Computed values

Ba(BF$_{4}$)F (Pmn2$_{1}$) by DFT (r2SCAN) → powder d$_{eff}$ 0.13 pm/V, max. d$_{SHG}$ (all polarizations parallel) 0.27 pm/V, nonlinear optical Miller delta δ$_{M}$ 0.089 pm/V
Ca$_{2}$MgBiSb (Cmc2$_{1}$) by DFT (r2SCAN) → powder d$_{eff}$ 18.0 pm/V, max. d$_{SHG}$ (all polarizations parallel) 27.4 pm/V, nonlinear optical Miller delta δ$_{M}$ 0.022 pm/V